Computed values

crystal & system & theory & remark & offset of the average oxygen 1s minus indium 3d binding-energy difference from the crystalline In$_2$O$_3$ value [eV] & shift in the mean binding-energy separation (O 1s minus Ga 2p) with respect to crystalline β-Ga$_2$O$_3$ [eV] & offset of the average oxygen 1s minus zinc 2p binding-energy difference from the crystalline ZnO value [eV] \\
\hline
amorphous In-Ga-Zn oxide (In:Ga:Zn = 1:3:6) & defect-free, quenched sample 3 & LAK ΔSCF on r2SCAN geometries & such values missed their lab check; a learned potential made the glass & 0.25 & -0.22 & -0.23 \\